Calculated properties

## TlKAs₂F₁₂ in P-1, triclinic
PET-MAD-S 1.6 (machine-learned potential) results
lowest optical phonon at the zone centre (negative if imaginary): 41.91 cm⁻¹

## WNi₂Al in Fm-3m, cubic
DFT-PBEsol results
lowest optical phonon at the zone centre (negative if imaginary): 152.4 cm⁻¹

## CaSrO₄ in I422, tetragonal
optB86b-vdW results
lowest optical phonon at the zone centre (negative if imaginary): 169.6 cm⁻¹

## Li₂SrGa₂ in I4/mmm, tetragonal, biaxially strained by +3% in the (001) plane, cell otherwise fixed
DFT-PBEsol results
lowest optical phonon at the zone centre (negative if imaginary): 71.96 cm⁻¹

## BaSrPd₄Bi₄ in C2/m, monoclinic
PET-OMAD-S (machine-learned potential) results
lowest optical phonon at the zone centre (negative if imaginary): 37.12 cm⁻¹

## LiAuB₂Si₂ in P-3m1, trigonal
PET-OMat-S (machine-learned potential) results
lowest optical phonon at the zone centre (negative if imaginary): -98.97 cm⁻¹

## Ta₅P₆ in P6₃/mcm, hexagonal
PET-OMat-S (machine-learned potential) results
lowest optical phonon at the zone centre (negative if imaginary): -34.11 cm⁻¹

## nisbite (NiSb₂), (010) in-plane biaxial strain of +1.6%
DFT-PBEsol results
lowest optical phonon at the zone centre (negative if imaginary): 82.55 cm⁻¹

## FeNiSbCl in P3m1, trigonal
PET-OMat-S (machine-learned potential) results
lowest optical phonon at the zone centre (negative if imaginary): 53.78 cm⁻¹

## Bi2Te3, sheet, +2% biaxial strain in its plane
PW91 results
lowest optical phonon at the zone centre (negative if imaginary): 34.53 cm⁻¹

## Ge₂Bi₂SeTe₄ in Cm, monoclinic
MACE-MPA-0 (machine-learned potential) results
lowest optical phonon at the zone centre (negative if imaginary): -120.5 cm⁻¹

## Ga2SiTe in P3m1, -1% biaxial strain in the (0001) plane
PBE+D3(BJ) results
lowest optical phonon at the zone centre (negative if imaginary): 41.69 cm⁻¹

## Mg₂CdZnSe₄ in C2/m, monoclinic
DFT-PBEsol results
lowest optical phonon at the zone centre (negative if imaginary): 51.13 cm⁻¹

## SiGe in R-3m, rhombohedral
DFT-PBE results
lowest optical phonon at the zone centre (negative if imaginary): 76.00 cm⁻¹

## Cd₃SSe₂ in I-4m2, tetragonal
DFT-PBEsol results
lowest optical phonon at the zone centre (negative if imaginary): 39.68 cm⁻¹

## Pb2CdWO6 in Imm2
SevenNet-0 (machine-learned potential) results
lowest optical phonon at the zone centre (negative if imaginary): -84.50 cm⁻¹